Simulation summary

According to RPBE, the (111) surface of ScTl3 (Pm-3m) (remark: relaxed again to a volume 9% larger than its try's) has an adsorption energy of H by RPBE of -0.15 eV, an adsorption energy of OH by RPBE of -1.36 eV and an adsorption energy of H less that of OH by RPBE of 1.21 eV.
At the RPBE level, Fe2Ge (10-11) (P-62m, hexagonal) shows an adsorption energy of H by RPBE of -0.443 eV.
At the RPBE level, the (110) surface of Ni2TiSn (Fm-3m) shows an adsorption energy of H by RPBE of -0.72 eV.
At the RPBE level, the (0001) surface of TiReSi (P-62m) (slab: large) shows an adsorption energy of H by RPBE of -0.902 eV.
At the RPBE level, HgAg2SiSe2S2 (1 0 0) (C2, monoclinic) (remark: relaxed again to a volume 8% larger than its try's) shows an adsorption energy of H by RPBE of 0.87 eV.
At the RPBE level, the (131) surface of Mn5B6 (Cmmm) shows an adsorption energy of H by RPBE of -0.52 eV, an adsorption energy of OH by RPBE of -0.60 eV and an adsorption energy of H less that of OH by RPBE of 0.08 eV.
According to RPBE, SnGa2Ta5 (0 0 1) (Fmmm, orthorhombic) has an adsorption energy of H by RPBE of -0.876 eV.
At the RPBE level, AlIrSc (2 1 0) (Pnma, orthorhombic) shows an adsorption energy of H by RPBE of -0.42 eV, an adsorption energy of CO by RPBE of -1.58 eV and an adsorption energy of H less that of CO by RPBE of 1.16 eV.
At the RPBE level, AgMg4Sr (Cmcm, orthorhombic) shows an adsorption energy of H by RPBE of -0.25 eV.
At the RPBE level, Ga2Mn (1 0 0) (P4/mmm, tetragonal) shows an adsorption energy of H by RPBE of -0.27 eV, an adsorption energy of OH by RPBE of -0.28 eV and an adsorption energy of H less that of OH by RPBE of 0.00 eV.
At the RPBE level, Bi4ZnLa2 (1 1 2) (P-4m2, tetragonal) shows an adsorption energy of H by RPBE of -0.19 eV.
At the RPBE level, IrBa3O5 (0 0 1) (Immm, orthorhombic) shows an adsorption energy of H by RPBE of -0.31 eV, an adsorption energy of S by RPBE of 0.22 eV and an adsorption energy of H less that of S by RPBE of -0.53 eV.
According to RPBE, the (0001) surface of Ba2Nb15O32 (R-3) has an adsorption energy of H by RPBE of -0.99 eV.
At the RPBE level, antiperovskite RhMn3N (1 0 0) shows an adsorption energy of H by RPBE of -0.52 eV, an adsorption energy of N by RPBE of -0.54 eV and an adsorption energy of H less that of N by RPBE of 0.02 eV.
According to RPBE, BeGeSb2 (I-42d) (remark: +0.26 eV on another face) has an adsorption energy of H by RPBE of -0.12 eV.
According to RPBE, 1T-PtTe2 (0001) (slab: large) has an adsorption energy of H by RPBE of 1.02 eV, an adsorption energy of S by RPBE of 1.07 eV and an adsorption energy of H less that of S by RPBE of -0.05 eV.
At the RPBE level, the (121) surface of ZrCuAl (Imma) shows an adsorption energy of H by RPBE of -0.69 eV, an adsorption energy of S by RPBE of -2.63 eV and an adsorption energy of H less that of S by RPBE of 1.94 eV.
At the RPBE level, Ti3SiC (1 3 0) (Cmcm, orthorhombic) shows an adsorption energy of H by RPBE of -1.12 eV.
According to RPBE, ordered Ga0.5Al0.5N (I-42d, tetragonal) has an adsorption energy of H by RPBE of -0.15 eV.
At the RPBE level, Ga4Ni2Lu3 (P-6, hexagonal) shows an adsorption energy of H by RPBE of -0.75 eV.
At the RPBE level, the (10-10) surface of sudburyite (PdSb) (P63/mmc) shows an adsorption energy of H by RPBE of 0.18 eV, an adsorption energy of O by RPBE of 1.53 eV and an adsorption energy of H less that of O by RPBE of -1.35 eV.
At the RPBE level, Sn3AgPd5 (10-10) (P6_3/mcm, hexagonal) shows an adsorption energy of H by RPBE of -0.08 eV.
At the RPBE level, CdAg2GeTe4 (1 1 0) (I-4, tetragonal) (remark: relaxed again to a volume 10% larger than its try's) shows an adsorption energy of H by RPBE of 0.60 eV.
According to RPBE, Nb5Si3 (2 1 3) (I4/mcm, tetragonal) has an adsorption energy of H by RPBE of -1.05 eV.
According to RPBE, the (001) surface of Ti8FeCu3 (P4/mmm) has an adsorption energy of H by RPBE of -0.64 eV.
At the RPBE level, Sn2Pd5 (1 1 2) (P4/mmm, tetragonal) shows an adsorption energy of H by RPBE of -0.44 eV, an adsorption energy of OH by RPBE of 0.49 eV and an adsorption energy of H less that of OH by RPBE of -0.92 eV.
At the RPBE level, Bi2BeHf6 (10-10) (P-62m, hexagonal) shows an adsorption energy of H by RPBE of -1.13 eV.
According to RPBE, the (114) surface of Mn5Ga2Ge (I4/mmm) has an adsorption energy of H by RPBE of -0.64 eV, an adsorption energy of N by RPBE of -0.63 eV and an adsorption energy of H less that of N by RPBE of -0.014 eV.
According to RPBE, NbTiC2 (10-14) (R-3m, rhombohedral) has an adsorption energy of H by RPBE of 0.11 eV, an adsorption energy of N by RPBE of 0.33 eV and an adsorption energy of H less that of N by RPBE of -0.23 eV.
At the RPBE level, the (10-10) surface of Hf2CP (P63/mmc) shows an adsorption energy of H by RPBE of -0.077 eV.
At the RPBE level, the (111) surface of FeIr7 (Fm-3m) (slab: large) shows an adsorption energy of H by RPBE of -0.41 eV, an adsorption energy of CO by RPBE of -1.919 eV and an adsorption energy of H less that of CO by RPBE of 1.50 eV.
According to RPBE, Mn5B3 (0 0 1) (I4/mcm, tetragonal) has an adsorption energy of H by RPBE of -0.62 eV, an adsorption energy of OH by RPBE of -0.95 eV and an adsorption energy of H less that of OH by RPBE of 0.33 eV.